Simulation summary

## GaAlP2 in P3m1, No. 156, P3m1 configuration, 25% heteroatomic pairs
PET-OMat-S (machine-learned potential) results
energy relative to the P3m1 order with 38% unlike pairs: -0.292 meV/atom

## MgZnSe2 in P3m1, No. 156, P3m1 configuration, 25% heteroatomic pairs
PET-MAD-S 1.6+D3(BJ) (machine-learned potential) results
energy relative to the P3m1 order with 38% unlike pairs: -2.271 meV/atom

## CdHgTe2 in P3m1, No. 156, P3m1 configuration, 12% heteroatomic pairs
DFT (LDA) results
remark: doubtful: it includes the strain energy of another functional's geometry
energy relative to the P3m1 order with 38% unlike pairs: -1.165 meV/atom